Simulation summary

At the VASP (PBEsol with hybrid band edges) level, CuI, doped with 10^15 cm⁻³ Se, grown at 250 °C with anion share 1 shows a log10 of the holes per cm³ of 19.19, a log10 of the compensating charge per cm³ of 16.81 and a supersaturation of -0.0522 eV.
At the DFT code (r2SCAN) level, Ta-doped MoS2 (10^16.65 cm⁻³) grown at 400 °C with an anion share of 1 shows a log10 of the holes per cm³ of 16.56, a log10 of the solubility per cm³ of 19.78 and a supersaturation of -0.836 eV.